Calculated properties

HSE06 predicts that O vacancy with added F near the amorphous SiO2/amorphous InGaZnO4 interface (model 2) (5.7 Å from interface 2 on the amorphous SiO2 side) (remark: one site in one model; one charge is only metastable; this method missed its lab check) has a trap energy E_T − E_V for the +1/0 transition, with respect to the a-InGaZnO4 valence band of 3.85 eV, a trap energy E_T − E_V for the +1/-1 transition, with respect to the a-InGaZnO4 valence band of 3.76 eV and a trap energy E_T − E_V for the 0/-1 transition, with respect to the a-InGaZnO4 valence band of 3.68 eV.